Computed values

UCo5Si3 (P4/mmm); HSE03; net moment: 0.90 μB per atom